First-principles data

tetragonal YCuCoP2 (I-4m2, no. 119), -3% [001] uniaxial strain by DFT (LDA) -> atomic volume 13.5 Å³/atom